bare bixbyite In2O3(111), surface In atom (bonded to 5 O, and to F of the adsorbate; 0.9 Å below the adsorbate-free surface's top heavy atom) beside reacted WF6 (split into F5W (on In and O) and F (on In)), coverage 0.56 per nm² by r2SCAN ΔSCF on r2SCAN+rVV10 geometries (remark: its lab check passed, but had no case like this; its calibration, in a metal, may not carry over; other products may be lower) => BE(In 3d5/2) relative to E_vac of the surface prior to adsorption (single-line experimental calibration) 449.27 eV
the reaction MoF6* → MoF5* + F* on Si-terminated tetragonal MoSi2(112) precovered with 4.8 I per nm², 1.24 nm² cell by optB88-vdW//rev-vdW-DF2 (remark: the same calculation in rev-vdW-DF2 missed its lab check on clean surfaces' barriers; the surface itself rearranges; the layer rearranges into a higher form than its reference, and a lower one may exist; the clean surface's value is doubtful) => change in transition-state energy from the clean surface, with both energies relative to the gas 1.36 eV
NbAl3 in I4/mmm, Zr migration by the vacancy mechanism, on Al's site, paired with a vacancy of Al by r²SCAN (remark: not checked against measurements; activation energies built on it missed their lab check) => migration barrier within the (001) plane 1.47 eV, upper bound on the 3D migration barrier 1.94 eV, energy of the highest solute–vacancy exchange transition state above the lowest-energy solute–vacancy pair 1.47 eV
hydroxylated (-111) surface of monoclinic HfO2 with 2.3 terminal OH/nm² and 2.3 bridging OH/nm², band of the O-H stretch of OH bonded to two Hf (one mode per cell) at the reacting site after the step O-MoF5* + H2O → O-MoF4(OH)* + HF (earlier: MoF6 binds at O-H and loses F as HF), 1.3 nm² supercell by r2SCAN+rVV10 (remark: such values missed their lab check in r2SCAN+rVV10; other bonds also changed, which the equation doesn't show; the product may have lower forms) => wave number (harmonic) 3836 cm-1, anharmonic frequency (Morse estimate) 3649 cm-1, vibrational wavenumber in the harmonic approximation with hydrogen exchanged for deuterium 2793 cm-1
a Si dangling bond (backed by one Ge, one O and one Si) near the interface of HfO2/SiO2 on Si0.5Ge0.5(001) strained to Si, 0.4 Å into the Si0.5Ge0.5 from interface 4, the lower (001) face of Si0.5Ge0.5 against SiO2, total charge 0, reaction: among the atoms of Si• + HF, a step that breaks Hf-F and forms Si-F by HISS (remark: one path at one site in one model; the reactants have a lower arrangement; the products have a lower arrangement; not checked against measurements) => energy of the final state relative to the initial state 0.77 eV
a single Cr adatom at a B step (with a triangular microfacet) of Pd(111) by transition-state theory on PBEsol (remark: the same calculation in r2SCAN+rVV10 missed its lab check on barriers; the adatom is metastable, as it's lower once it enters or rearranges the surface) => jump rate per path over the step edge to the lower terrace at 25 °C 3.1 s⁻¹, jump rate per path over the step edge to the lower terrace at 100 °C 760 s⁻¹, jump rate per path over the step edge to the lower terrace at 250 °C 410000 s⁻¹, jump rate per path over the step edge to the lower terrace at 400 °C 1.3e+07 s⁻¹
a-Ga-Zn-O (cation ratio Ga:Zn = 1:2), Zn atom (bonded to 4 O at 1.91 to 2.12 Å) (the lower in coupling of 2 such), melt-quench model no. 7, without defects by HSE06 on r2SCAN geometries (remark: such values missed their lab check; a learned potential made the glass) => nuclear quadrupole coupling constant C_Q of ⁶⁷Zn -25.1 MHz
Ir(acac)(CO)2* dissociation on Ir(100) (forming Ir(CO)2* + acac*), acac: acetylacetonate by r2SCAN+rVV10//rev-vdW-DF2 (remark: the same calculation in rev-vdW-DF2 missed its lab check; it probably has a faster way to split; only an estimate, as no saddle converged) => forward activation barrier from the adsorbed reactant 0.59 eV, energy of the activated complex relative to the reactant in the gas phase -3.51 eV
SiH3Cl(ads) → SiH3(ads) + Cl(ads) on iPr-dad-precovered (0.6 nm⁻²) Co/Si-terminated CoSi(100), 1.56 nm² cell, iPr-dad: 1,4-diisopropyl-1,4-diazabutadiene by harmonic transition-state theory on optB88-vdW//rev-vdW-DF2 (remark: the same calculation in rev-vdW-DF2 missed its lab check on clean surfaces' barriers) => log10 of the backward rate constant in site⁻¹ s⁻¹ at 300 °C and unit coverages 7.5, log10 of the reactive sticking coefficient at 300 °C, neglecting site blocking by the layer 0.0
hexagonal MoC in No. 187, Ga diffusing interstitially by optB86b-vdW on r2SCAN geometries (remark: not checked against measurements) => migration barrier within the (001) plane 1.27 eV, upper bound on the 3D migration barrier 4.42 eV, highest saddle-point energy along the Ga diffusion path relative to bulk Ga 8.35 eV
cubic Y2O3 in Ia-3, Ca on Y's site next to Zr on Y's site, charge -1, spin 1/2, on the Y site with 6 O at a mean 2.28 Å and the Y site with 6 O at a mean 2.28 Å, about C1 symmetry, nucleus: Zr with 6 O at 2.14 to 2.29 Å, part of the defect and with the most spin by DD-PBE0 on HSE06 geometries (remark: hardly checked against measurements for such a metal; the isotropic part is numerically unsure by about 3 MHz; the isotropic part lacks core polarization) => ⁹¹Zr isotropic hyperfine coupling constant -14.6 MHz
O vacancy near the Al2O3/In-terminated InP(001) interface, 5.8 Å into the amorphous Al2O3 from interface 1, the upper cation-terminated (001) face of InP against Al2O3, at a site bonded to 3 Al, Fermi level at the VBM of InP, against O2 molecules by HSE06 (remark: one site in one model; not checked against measurements) => formation energy (q = +1) 4.58 eV, formation energy (q = 0) 6.48 eV
reactant complex of the gas-phase protolysis Ru(acac)2(CO)2 + HCl → Ru(acac)Cl(CO)2 + Hacac, singlet; Hacac: acetylacetone (enol), acac: acetylacetonate by PBE0-D3(BJ)//ωB97X-D3(BJ) (remark: not checked against measurements) => ΔH(298 K) relative to separated reactants -34.8 kJ/mol
reaction TiCpCl3* → Ti(cyclo[CCHCHCHCH])Cl3* + H* on Al-terminated Al3Ti(110) precovered with 17.1 H per nm², 1.4 nm² surface supercell by RPBE//rev-vdW-DF2 (remark: the layer rearranges into a higher form than its reference, and a lower one may exist; the surface itself rearranges; the search may have missed a lower arrangement of the layer; the reactant is unbound in this method, so this means little) => forward activation barrier from the adsorbed reactant 1.33 eV
wurtzite AlN in P63mc, O on N's site next to Zr on Al's site, charge -1, spin 1/2, about Cs symmetry, nucleus: Al with 4 N at 1.87 to 1.89 Å, 2.95 Å from the atom with the most spin, mean of 2 alike by HSE06 (remark: the sign means little, as η is near 1) => ²⁷Al nuclear quadrupole coupling constant (NQCC) 2.46 MHz, quadrupole asymmetry parameter 0.96
γ-InSe (R3m) with As on 6.25% of the Se sites (1.1×10²¹ cm⁻³), bulk layered crystal, periodic array of neutral dopants, site beside 3 In (in its layer's lower half, along z), at the undoped r2SCAN+rVV10 lattice, site symmetry 3m, no spin-orbit coupling by LAK on r2SCAN+rVV10 geometries (remark: not checked against measurements; another form is close in energy, and other methods may prefer it; the mass is rough, as the band is strongly mixed) => zone-folding-corrected Fermi velocity ratio v_F(doped)/v_F(undoped band) 0.95
adsorbate-free rutile-type SnO2(110), ordered monolayer of the thiol C6H6S (R-SH → RS* + H*, R = phenyl, H* on a surface anion), molecular coverage 2.33 nm⁻², 1 per periodic cell by rev-vdW-DF2 (remark: not checked against measurements; sensitive to the slab's thickness) => reaction energy per molecule relative to the uncoated surface and gas-phase molecules (negative = favorable) -2.28 eV, areal reaction energy ΔE/A (uncoated surface and gas as reference, ΔE < 0 favorable) -5.3 eV/nm²
zircon-type ZrSiO4, La-vacancy pair (La_Zr–v_O), charge -2, spin 1/2, about Cs symmetry, nucleus: Si with 3 O at 1.69 to 1.72 Å, 3.03 Å from the atom with the most spin by r2SCAN on HSE06 geometries (remark: the isotropic part lacks core polarization) => ²⁹Si a_iso -98.8 MHz, ²⁹Si anisotropic HFCC A_aniso (A∥ = A_iso + 2A_aniso) -9.75 MHz
GaMe3 adsorbed on β-Si3N4(0001) with 6.0 Si-H and 6.0 NH per nm², adsorbed without dissociation, 0.67/nm² by r2SCAN+rVV10 (remark: not checked against measurements) => electronic adsorption energy ΔE_ads, exothermic negative -0.74 eV
a rearranged form of bare C54-TiSi2(001), after adsorbing 23.0 O per nm², 1.57 nm² cell by r2SCAN+rVV10 (remark: a rebuilt layer, which a real surface needn't reach) => mean Bader charge before the modification, lifted surface Si bonded to 4 O of the added atoms -0.68 e, mean Bader charge after the modification, lifted surface Si bonded to 4 O of the added atoms 3.33 e, average pre-modification Si–Ti bond distance over the unbroken backbonds of lifted surface Si coordinated to 4 added O 2.698 Å, mean intact Si–Ti back-bond length after modification for a raised surface Si atom bound to 4 added O 2.583 Å
4H-SiC in P63mc, Be on Si's site next to P on Si's site, 4H polytype, charge 0, C1 symmetry by r²SCAN => ⟨d(P–C)⟩ over 4 C neighbors of the defect P 1.819 Å, ⟨d(Be–C)⟩ over 3 C neighbors of the defect Be 1.841 Å, net integrated spin magnetization 1 Bohr magnetons
a-In-Ga-O (cation ratio In:Ga = 1:2), Ga atom (bonded to 5 O; to 4 O without the defect; 3.47 Å from the defect) at an O vacancy (charge +2; the missing O was bonded to 3 Ga; nearest metals Ga at 1.8 Å, Ga at 2.1 Å, Ga at 2.8 Å, In at 3.1 Å and Ga at 3.5 Å) by LAK on r2SCAN geometries (remark: such values missed their lab check; a learned potential made the glass) => ⁷¹Ga QCC (C_Q) -22.1 MHz
ZnO, substitutional Au impurity at the Zn site (Au_Zn), total magnetization (μB): 1 for q = 0, 0 for q = -1 by HSE06 => configuration coordinate displacement ΔQ for the 0/-1 transition 3.88 amu^½ Å, largest single-atom relaxation between charge states 0 and -1 0.26 Å
gas-phase ligand redistribution reaction SiH2(CH2CH3)(N(CH3)2) + Zn(C2H5)2 → SiH(CH2CH3)2(N(CH3)2) + ZnH(C2H5) by ωB97X-D3(BJ) => S(products) − S(reactants) at 298 K and 1 bar -14.4 J/(mol K), vibrational zero-point term in Δ_rH -2.0 kJ/mol